First-principles data

PBE0-D3(BJ)//ωB97X-D3(BJ) predicts that the oxidative addition Rh(acac)(cod)(g) + SiH4(g) → RhH(SiH3)(acac)(cod)(g) (acac: acetylacetonate, cod: 1,5-cyclooctadiene) (remark: the same calculation in ωB97M-V missed its lab check on activation energies) has an activation enthalpy at 298 K (from separated reactants, singlet path) of 25.2 kJ/mol.
DFT (r2SCAN) predicts that P-for-Si substitution at the fluorite CoSi2 Σ3 (112)[1-10] STGB (Si-site substitution, d = 1.0 Å from the GB plane, GB area per solute 1.04 nm²) (remark: not checked against measurements) has a segregation energy from a substitutional site in bulk CoSi2 (negative if bound) of 0.00 eV.
DFT (r2SCAN) gives a freestanding [100]-oriented nanowire, 1.7 nm in diameter, of tungsten (#229) (45-atom repeat unit) a density of states at the Fermi level of 0.699 states/(eV atom).
r2SCAN+rVV10 gives the reaction O-H* + SiMe3(NEt2) → O-SiMe3* + HNEt2 (first ligand exchange) on hydroxylated monoclinic HfO2(-111), with 2.3 terminal OH and 2.3 bridging OH per nm² (1.31 nm² cell) a H-N distance at the transition state (a bond that the reaction forms) of 1.03 Å, a Si-O distance at the transition state (a bond that the reaction forms) of 2.14 Å, a O-H distance at the transition state (a bond that the reaction breaks) of 2.15 Å, a Si-N distance at the transition state (a bond that the reaction breaks) of 1.93 Å and a lower bound on the transition state's imaginary frequency of 90 cm-1.
r2SCAN+rVV10 predicts that a thin-film Al0.67Sc0.33N(0001) capacitor (wurtzite phase, MoO2-terminated SrMoO3(001) electrodes, short-circuited) (8 cation planes thick, ordered alloy with zigzag chains of the rarer cation, cubic perovskite SrMoO3 strained to fit the film, single domain, polarity named as it started, planes counted from the interface that the polarization points away from) (remark: not checked against measurements; the film didn't stay uniform, so its phase and any polarization are only the starting ones; an electrode reconstructed; an interface reacted) has a density of states at the Fermi level in cation plane 7 of 0.0045 per eV per cation and a density of states at the Fermi level in cation plane 8 of 0.052 per eV per cation.
rev-vdW-DF2//r2SCAN+rVV10 gives AlMe2Cl adsorbed on α-quartz SiO2(0001) with 9.7 geminal silanols per nm² (coverage 0.70 per nm², intact) (remark: the same calculation in r2SCAN+rVV10 missed its lab check; counts from the monomer, though the vapour can be largely dimers) an adsorption energy (negative if bound) of -1.14 eV.
harmonic transition-state theory on rev-vdW-DF2 predicts that the reaction Ru(chd)(CO)3* → Ru(CO)3* + chd* on Ru(10-11) (chd: 1,3-cyclohexadiene) (remark: this method missed its lab check on barriers; the saddle has no imaginary mode on a rigid slab; the barrier may be too low, as DFT didn't follow the whole path; an earlier saddle may be higher) has a log10 of the forward rate constant in s⁻¹ (200 °C) of 9.7, a log10 of the forward rate constant in s⁻¹ (300 °C) of 10.2, a log10 of the forward rate constant in s⁻¹ (400 °C) of 10.6 and a log10 of the reaction probability per collision from the gas (300 °C) of 0.0.
rev-vdW-DF2 gives the band of the symmetric N-H stretch of NH2 bonded to Hf (one mode per cell) at the reacting site after the step N-HfCl3* + NH3 → N-HfCl2(NH2)* + HCl (earlier: HfCl4 binds at N-H and loses Cl as HCl) on β-Si3N4(0001) surface terminated with 6.0 NH2 and 6.0 NH per nm² (1.5 nm² per periodic cell) (remark: not checked against measurements; the product may have lower forms) an infrared intensity (per cell, field normal to the surface) of 0.7 km/mol.